Simulation summary

1. BN (F-43m), interstitial O, charge -2, no free-carrier scattering, 1e20 defects/cm³: HSE06 (partly with r²SCAN force constants) + T-matrix and Boltzmann transport (remark: the same calculation in r2SCAN missed its lab check on dopants that give free carriers; the defect's scattering is probably a little low) lattice thermal conductivity at room temperature with defect scattering from force-constant changes only (defect mass neglected) 340 W/m·K
2. hydroxylated alpha-Al<sub>2</sub>O<sub>3</sub> (0001) surface with 15.3 bridging OH groups per square nanometre, reaction O-H* + O-InMe2* → (O)2InMe* + CH4 (later ligand exchange; following O-H* + InMe3 → O-InMe2* + CH4; the grafted In is bonded to one O and one OH of the surface), A = 1.37 nm² per surface cell: transition-state theory on ωB97M-V//r²SCAN+rVV10 (remark: r2SCAN+rVV10 missed its lab check on barriers) log10 of k in 1/s for the activated step at a temperature of 100 °C -0.4, log10 of k in 1/s for the activated step at a temperature of 200 °C 2.4, log10 of k in 1/s for the activated step at a temperature of 300 °C 4.2, log10 of k in 1/s for the activated step at a temperature of 400 °C 5.5
3. reaction Ta((CH3)3CN)(N(CH3)2)2(NH2)* + H* → Ta((CH3)3CN)(N(CH3)2)(NH2)* + HN(CH3)2* on N-terminated ε-TaN(10-11): rev-vdW-DF2 d(Ta–N) at the transition state for the bond being cleaved 2.90 Å, TS N···H distance (bond formation) 1.26 Å, magnitude of the imaginary frequency at the transition state in the rigid-slab approximation 916 1/cm, net adsorbate charge at the transition state from Bader analysis -0.48 e, ZPE correction to E<sub>a</sub>,fwd -0.04 eV
4. rock salt AlN with Sc on 8.33% of the cation sites, stress-free, one quasi-random Al44Sc4N48 cell: r²SCAN+rVV10 effective coordination number around Al 6.0, average bond length l<sub>av</sub> of Al 2.030 Å, effective coordination number around Sc 6.0, average bond length l<sub>av</sub> of Sc 2.130 Å, effective coordination number around N 5.9, average bond length l<sub>av</sub> of N 2.037 Å
5. H interstitial in amorphous In-Ga-Zn-O (In:Ga:Zn = 1:1:4), 156-atom supercell, sample 5, E<sub>F</sub> at the CBM, referenced to ½H<sub>2</sub>: HSE06 hybrid DFT (remark: a learned potential made the glass; not checked against measurements; includes a lasting rearrangement of the glass) most-stable-site formation energy (charge -1, OH plus two adjacent trapped electrons) 0.11 eV
6. bare MgO(100), etch step *MgF + HF(g) → *MgF-F + H (on 1 O) (HF splitting its H-F bond; once the site has reacted with 1 HF), 1.41 nm² cell: r²SCAN+rVV10 ZPE correction to E<sub>ads</sub> (before reaction) 0.08 eV
7. Hf<sub>0.5</sub>Zr<sub>0.5</sub>O<sub>2</sub> on Si(001) with an interfacial SiO<sub>2</sub> layer, Si atom (bonded to 1 H at 1.48 Å, 1 O at 1.66 Å and 2 Si at 2.31 to 2.33 Å; 0.6 Å into the Si from the Si/SiO2 interface at the channel's upper face) in a stack: HSE06 hybrid DFT (remark: one small model of the interface) ground-state Si partial charge from intrinsic atomic orbitals 0.67 e
8. hydroxylated bixbyite In2O3(111), with 3.4 bridging OH per nm², after adsorbing 4.5 HCl per nm², 1.78 nm² cell: r²SCAN+rVV10 (remark: a rebuilt layer, which a real surface needn't reach) number of cleaved back bonds in the supercell 3
9. low-density amorphous InGaZnO<sub>4</sub> (5.24 g/cm³), Ga atom (bonded to 4 O at 1.80 to 1.91 Å), melt-quench model no. 4, without defects: r²SCAN with semicore states (remark: such values missed their lab check; a learned potential made the glass) ⁷¹Ga quadrupolar coupling constant C_Q 19.9 MHz
10. HfO<sub>2</sub>/GaN(0001) interface with a nearby oxygen vacancy, interface 1 between GaN (Ga face, (0001)) and amorphous HfO<sub>2</sub>, 2.5 Å into the HfO<sub>2</sub>, 3 Hf nearest neighbours, E<sub>F</sub> at VBM (GaN), with respect to O<sub>2</sub> molecules: r2SCAN meta-GGA (remark: one site in one model; a lower structure may be missing; not checked against measurements) defect formation energy in charge state +2 -0.64 eV
11. N dangling bond (back-bonded to two Si atoms) with added H near the Si<sub>4</sub>O<sub>5</sub>N<sub>2</sub>/Si(001) interface, at a depth of 3.7 Å in amorphous Si<sub>4</sub>O<sub>5</sub>N<sub>2</sub> from interface 2: r2SCAN meta-GGA (remark: one site in one model; this method missed its lab check) N-H bond length, charge state 0 1.011 Å, ω<sub>e</sub> of the N-H stretch, charge state 0 3575 1/cm, anharmonically corrected N-H stretching frequency, q = 0 3434 1/cm, harmonic N-D stretch wavenumber at charge state 0 2612 1/cm, anharmonic ν(N-D), q = 0 2537 1/cm
12. gas-phase reaction Al(CH3CH(CH2)CH3)2Cl → AlH(CH3CH(CH2)CH3)Cl + CH3C(CH2)CH3: ωB97M(2)//PBE0-D3(BJ) (remark: the same calculation in ωB97M-V missed its lab check) molar enthalpy of reaction at 298 K 110.5 kJ mol⁻¹
13. V_Ga–3H near the a-Al<sub>2</sub>O<sub>3</sub>/a-InGa<sub>3</sub>Zn<sub>2</sub>O<sub>8</sub> interface, at a depth of 2.2 Å in amorphous InGa<sub>3</sub>Zn<sub>2</sub>O<sub>8</sub> from interface 1: HSE06 hybrid DFT (remark: one site in one model) net spin polarization N↑ − N↓ in charge state +3 1 μB, Hirshfeld spin on the main spin-bearing atom, O, q = +3 0.58 μB
14. amorphous InGaZnO_x (In/Ga/Zn molar ratio 2/3/1), O atom (bonded to 3 Ga and 1 Zn; 3.66 Å from the defect) at interstitial H (charge -1; as a hydroxyl; nearest metals Zn at 2.5 Å, Ga at 2.6 Å, In at 2.8 Å, In at 2.9 Å and In at 3.0 Å): LAK on r²SCAN geometries (remark: such values missed their lab check; a learned potential made the glass; metals trap two of the electrons, and in HSE06 such forms are almost never as stable as charge +1; includes a lasting rearrangement of the glass) ¹⁷O NMR quadrupolar coupling parameter C_Q -2.18 MHz
15. TiO<sub>2</sub> glass, reaction Ti-O + H2O → Ti-OH + H-O of one molecule with one Ti-O bond, one typical bond, r = 1.92 Å, θ(Ti–O–Ti) = 97°/155° to it, nearest neighbors of attacked Ti: 6 O, of leaving O: 3 Ti: r²SCAN+rVV10 (remark: a learned potential made the glass; other bonds change too) zero-point contribution to the precursor-state energy (referenced to the gas-phase molecule and pristine glass) 0.10 eV
16. gas-phase dissociative ionization e⁻ + GaMeBr → GaMe⁺ + Br + 2 e⁻: B2GP-PLYP-D3(BJ)//ωB97X-D3(BJ) (remark: not checked against measurements) thermodynamic threshold (T = 0 K) 10.15 eV